Calculated properties

With SCC-DFTB (tight binding), we obtain for hexagonal diamond Si (#194) a VRH shear modulus G of 61.85 GPa, a Young's modulus (Voigt–Reuss–Hill average) of 153.3 GPa, a ΔE vs. the cubic diamond phase of 9.93 meV per atom, a ν_VRH of 0.239 and a Vickers hardness (empirical model) of 9.339 GPa. Measurements on Si (Fd-3m) find a shear modulus of 66.6 GPa (isotropic aggregate from single-crystal elastic constants), a Young's modulus of 163 GPa, a Poisson's ratio of 0.23 (substrate, approximate) and a microindentation hardness of 1150 kgf/mm².